With r²SCAN+rVV10, we obtain for the etch step (*O)SiF3 + ClF3(g) → *OClF2 + SiF4(g) (ClF3 breaking the last Si-O back bond; once the site has reacted with 1 HF) on SiO2(0001) (α-quartz, 9.7 geminal SiOH/nm²) (1.44 nm² supercell) (remark: this method missed its lab check on barriers; a lower path may exist) a ΔE‡ relative to the adsorbed reactants of 1.14 eV, a ΔE‡ measured from the separated reactants of 0.63 eV and a reverse barrier from the adsorbed products of 0.77 eV.